* O vacancy with 2 F atoms added near the interface between amorphous Al₂O₃ and β-Ga₂O₃(-201), d_int = 0.7 Å (in a-Al₂O₃, from interface #2): HSE06 hybrid DFT (remark: one site in one model; a lower structure may be missing; includes a wider rearrangement of the stack; not checked against measurements) binding energy (positive if bound) relative to 2 separate atoms of interstitial F 4.5 Å into the β-Ga2O3 (Fermi level at the VBM of β-Ga2O3) 7.84 eV, binding energy (positive if bound) relative to 2 separate atoms of interstitial F 4.5 Å into the β-Ga2O3 (Fermi level at mid-gap of β-Ga2O3) 6.86 eV
* gaseous GeF4(OH2), name: aquatetrafluorogermanium: binary-encounter-Bethe (BEB) theory on G0W0 levels//ωB97X-D3(BJ) (remark: not checked against measurements) electron energy at the peak of the ionization cross section 110 eV